We ran rev-vdW-DF2 on *SiH₃CH₃ → *SiH₂CH₃ + *H on NbSi₂(101̄2) (Si-terminated) (remark: not checked against measurements) and found that its energy change of the surface reaction, each species adsorbed on its own is -0.69 eV. We ran ωB97M-V//r2SCAN+rVV10 on the reaction Si2H6 → SiH2(SiH3)* + H* (opening one of the surface's Si-O bonds) on dried amorphous SiO2, with strained, exposed Si and 1.4 free OH per nm² (1.45 nm² cell) (remark: not checked against measurements; one patch of a glass that a learned potential made; the slab has a lower form) and found that its ΔE_rxn (separated reactants → adsorbed products) is -1.75 eV. We ran RPBE//rev-vdW-DF2 on the bond-breaking step that turns adsorbed RhCl(CO) into adsorbed Rh(CO) plus chlorine adatom on Al/Rh-terminated RhAl(110) (remark: this method puts whole depositions too far uphill) and found that its energy change of the surface reaction, each species adsorbed on its own is 0.24 eV. When the reaction Ir(acac)3* + H* → Ir(acac)2* + Hacac* on Ir(111) (Hacac: acetylacetone (enol), acac: acetylacetonate) is calculated with RPBE//rev-vdW-DF2 (remark: this method puts whole depositions too far uphill), the energy change of the surface reaction, each species adsorbed on its own is -0.32 eV. When the reaction ScBr* → Sc* + Br* on Al/Sc-terminated Al3Sc(111) precovered with 13.8 Al per nm² (1.16 nm² cell) is calculated with optB88-vdW//rev-vdW-DF2 (remark: this method puts whole depositions too far uphill), the energy change of the surface reaction, each species adsorbed on its own is 1.15 eV. We ran optB88-vdW//rev-vdW-DF2 on the elementary step *CH₃CH₂C → *CH₃CHC + *H on the Ni/Si-terminated (010) facet of NiSi in the cell setting with b < a < c (remark: not checked against measurements) and found that its energy change of the surface reaction, each species adsorbed on its own is -0.18 eV. We ran optB88-vdW//r2SCAN+rVV10 on the reaction C4H9S* → C4H9* + S* at a full inhibitor layer of butanethiol (bound by BuSH → C4H9S* + ½ H2; 6.1 per nm²) on clean Co(0001) surface (1.47 nm² cell) (remark: r2SCAN+rVV10 missed its lab check on layers' densities and losses; other bonds change too; the products may lie far above their lowest places) and found that its reaction energy ΔE, products in the adsorbed state is 0.83 eV. When the reaction C2H2* + O* → CHC* + OH* on Rh(211) is calculated with rev-vdW-DF2 (remark: not checked against measurements), the energy change of the surface reaction, each species adsorbed on its own is -0.54 eV. When the reaction Mo(N(CH3)2)2* → Mo(CH3NCH2)(N(CH3)2)* + H* on Si-terminated Mo3Si(110) is calculated with RPBE//rev-vdW-DF2 (remark: this method puts whole depositions too far uphill), the energy change of the surface reaction, each species adsorbed on its own is 0.27 eV. We ran HSE06-D3(BJ)//r2SCAN+rVV10 on the reaction H* + H* → H2(g) (recombinative desorption) at neighbouring atoms of two dimers in one row (Si-H and Si-H) on H-covered Si(001)-2×1, strained by +1.5% in its plane (2.44 nm² cell) (remark: not checked against measurements) and found that its energy change of reaction, final state = separated products is 2.31 eV, its pre-desorption reaction energy (to adsorbed products) is 2.23 eV and its energy required to desorb the gaseous product is 0.08 eV. When the reaction HI* + F* → HF* + I* on Ru(0001) precovered with 11.8 O per nm² (1.02 nm² cell) is calculated with r2SCAN+rVV10//rev-vdW-DF2 (remark: not checked against measurements), the energy change of the surface reaction, each species adsorbed on its own is -1.31 eV. We ran r2SCAN+rVV10//rev-vdW-DF2 on CH₂CC* + O* → CHCC* + OH* on Mo(321) (remark: not checked against measurements) and found that its energy change of the surface reaction, each species adsorbed on its own is 0.22 eV. We ran rev-vdW-DF2 on the reaction BHN(C(CH3)(NCH(CH3)2))(CH(CH3)2)* → iPr-amd* + BH* on Cu(111) (iPr-amd: N,N'-diisopropylacetamidinate) (remark: not checked against measurements) and found that its energy change of the surface reaction, each species adsorbed on its own is 1.04 eV. We ran HSE06-D3(BJ)//r2SCAN+rVV10 on the reaction O-H* + Ru(C6H6)(chd) → O-Ru(C6H6)(chd·H)* (Ru(C6H6)(chd) = (benzene)(1,3-cyclohexadiene)ruthenium) on amorphous TiO2 with 4.1 OH per nm² (1.46 nm² cell) (remark: not checked against measurements; one patch of a glass that a learned potential made) and found that its ΔE_rxn (separated reactants → adsorbed products) is -1.54 eV. We ran PBE0-D3(BJ) on r2SCAN+rVV10 geometries on the reaction Al-O + HF → Al-F + H-O of one molecule with one Al-O bond in a-Zr₂Al₂O₇ (at one 2 Å bond picked as typical, with the attacked Al bonded to 6 O, and the leaving O to 2 Al and 1 Zr at angles of 98° and 126° to the bond) (remark: the same calculation in r2SCAN+rVV10 missed its lab check on reaction energies; a learned potential made the glass; other bonds change too; the search is unsure in glasses with a metal; the molecule falls apart with no barrier) and found that its ΔrE relative to the infinitely separated molecule and glass, negative if exoergic is -0.41 eV. We ran ωB97M-V//r2SCAN+rVV10 with a CCSD(T) cluster correction on the reaction O-H* + Ge2H6 → O-GeH2(GeH3)* + H2 on amorphous Si₂N₂O surface model with NH₂, OH and NH groups at respective areal densities of 1.7, 3.4 and 3.4 nm⁻² (1.18 nm² cell) (remark: not checked against measurements; its edge-sharing tetrahedra may be unusually reactive; one patch of a glass that a learned potential made; the slab has a lower form) and found that its ΔE_rxn (separated reactants → adsorbed products) is -0.32 eV, its reaction energy between isolated reactants and isolated products is -0.26 eV and its energy of desorption of the volatile product is 0.06 eV. When the etch step F(g) → F (on the site's own Ge), with none of the surface's bonds parted (the first reaction of F• near the Ge-Ge back bond of (*Ge)2GeF2; once the site has reacted with 1 F2) on Si0.5Ge0.5(100)-(2×1), with one F on each dimer atom (1.22 nm² cell) is calculated with r2SCAN+rVV10 (remark: not checked against measurements; its electronic state is in doubt; one random arrangement of the alloy), the ΔE_rxn (separated reactants → product) is -3.10 eV. When the reaction EtCpH* → (EtCp)* + H* on Al/Ir-terminated IrAl(110) (EtCpH: 1-ethylcyclopentadiene) is calculated with RPBE//rev-vdW-DF2 (remark: not checked against measurements), the energy change of the surface reaction, each species adsorbed on its own is 0.05 eV. When the reaction CH3N(CH)CCHN(CH2)CH2* → CH3N(C)CCHN(CH2)CH2* + H* on Ni-terminated δ-Ni2Si(100) (axes b < a < c) is calculated with r2SCAN+rVV10//rev-vdW-DF2 (remark: not checked against measurements), the energy change of the surface reaction, each species adsorbed on its own is 0.46 eV. When the reaction MoN(CO)3* → MoN(CO)2* + CO* on Mo/N-terminated β-Mo2N(001) is calculated with optB88-vdW//rev-vdW-DF2 (remark: this method puts whole depositions too far uphill), the energy change of the surface reaction, each species adsorbed on its own is -0.32 eV. When the reaction Al(CH3)2(Cp)* → Al(CH3)2* + (Cp)* on Al/Ni-terminated NiAl(110) is calculated with rev-vdW-DF2 (remark: this method puts whole depositions too far uphill), the energy change of the surface reaction, each species adsorbed on its own is -0.19 eV. We ran optB88-vdW//rev-vdW-DF2 on the reaction cyclo[C(CH2CH3)(SiCl3)CHCHCHCH]* → (EtCp)* + SiCl3* on Si-terminated IrSi(011) (axes b < a < c) (remark: not checked against measurements) and found that its energy change of the surface reaction, each species adsorbed on its own is -0.86 eV. We ran rev-vdW-DF2 on the reaction Zr(MeCp)* → Zr(cyclo[C(CH2)CHCHCHCH])* + H* on Si-terminated ZrSi2(021) (axes c < a < b) (remark: this method puts whole depositions too far uphill) and found that its energy change of the surface reaction, each species adsorbed on its own is -0.11 eV. When the reaction O-H* + Mo(NtBu)2(NMe2)2 → O-Mo(NtBu)2(NMe2)* + HNMe2 (Mo(NtBu)2(NMe2)2 = bis(tert-butylimido)bis(dimethylamido)molybdenum) at a full inhibitor layer of (dimethylamino)trimethylsilane (bound by SiMe3(NMe2) + H* → SiC3H9* + C2H7N; 2.7 per nm²), less one molecule per cell, on amorphous Al2O3 with 7.2 OH per nm² (1.11 nm² cell) is calculated with HSE06-D3(BJ)//r2SCAN+rVV10 (remark: not checked against measurements; a surface atom is drawn up, over an unknown barrier; one patch of a glass that a learned potential made; the slab has a lower form), the ΔE_rxn (separated reactants → adsorbed products) is -1.06 eV and the reaction energy between isolated reactants and isolated products is -0.89 eV. When the reaction O-H* + Hf(NMe2)4 → O-Hf(NMe2)3* + HNMe2 (Hf(NMe2)4 = tetrakis(dimethylamido)hafnium) at a full inhibitor layer of 1,2,4-triazole (bound by triazole + OH* → C2H2N3* + H2O; 4.2 per nm²), less one molecule per cell, on amorphous HfO₂ with 6.7×10¹⁴ OH/cm² (1.19 nm² cell) is calculated with rev-vdW-DF2//r2SCAN+rVV10 (remark: not checked against measurements; one patch of a glass that a learned potential made), the ΔE_rxn (separated reactants → adsorbed products) is -1.40 eV and the reaction energy between isolated reactants and isolated products is -1.12 eV. We ran optB88-vdW//rev-vdW-DF2 on the splitting of CH₂NH* into CH₂* and NH* on the Al₃Ta(110) surface with aluminum as the outermost layer (remark: not checked against measurements) and found that its energy change of the surface reaction, each species adsorbed on its own is -1.02 eV. When the reaction Al(CH3)3Br* → Al(CH3)2Br* + CH3* on Al-terminated γ-TiAl(110) is calculated with r2SCAN+rVV10//rev-vdW-DF2 (remark: this method puts whole depositions too far uphill; the slab's lower magnetic state isn't used), the energy change of the surface reaction, each species adsorbed on its own is -0.55 eV. When the bond-breaking step that turns adsorbed SiH₂Cl₂ into adsorbed SiHCl₂ plus hydrogen adatom on Si/Ti-terminated Ti₅Si₃(0001) is calculated with RPBE//rev-vdW-DF2 (remark: not checked against measurements; its magnetic state may differ from rev-vdW-DF2's; the program warned about an electronic state), the energy change of the surface reaction, each species adsorbed on its own is -1.01 eV. When the decomposition of adsorbed SiIN(C(CH₃)(NCH(CH₃)₂))(CH(CH₃)₂) to adsorbed SiN(C(CH₃)(NCH(CH₃)₂))(CH(CH₃)₂) and an adsorbed iodine atom on the silicon-terminated (111) surface of CoSi₂ is calculated with r2SCAN+rVV10//rev-vdW-DF2 (remark: not checked against measurements), the energy change of the surface reaction, each species adsorbed on its own is -0.87 eV. We ran HSE06-D3(BJ)//r2SCAN+rVV10 on the etch step (*N)SiF3 + *Si-F → *N-*Si + SiF4(g), where the two that stay were already bonded before the step (SiF4 leaving, with a neighbour's F; once the site has reacted with 2 HF) on β-Si3N4(0001) with 6.0 F and 6.0 NH per nm² (1.50 nm² cell) (remark: not checked against measurements; the product is barely a minimum) and found that its energy change of the surface reaction up to the adsorbed products, without desorption is 2.74 eV. When the reaction Ta-O + H2 → Ta-H + H-O of one molecule with one Ta-O bond in a-Ta₂O₅ (at one 2.02 Å bond picked as typical, with the attacked Ta bonded to 6 O, and the leaving O to 2 Ta at an angle of 167° to the bond) is calculated with rev-vdW-DF2 on r2SCAN+rVV10 geometries (remark: the same calculation in r2SCAN+rVV10 missed its lab check on reaction energies; a learned potential made the glass; other bonds change too; the search is unsure in glasses with a metal; reducing the cations instead may be far more favourable; the attacked bond doesn't fully break), the ΔrE relative to the infinitely separated molecule and glass, negative if exoergic is 1.18 eV. When CH₃C(CH₂)N* + O* → CH₃C(CH)N* + OH* on W(110) is calculated with RPBE//rev-vdW-DF2 (remark: not checked against measurements), the energy change of the surface reaction, each species adsorbed on its own is 0.75 eV.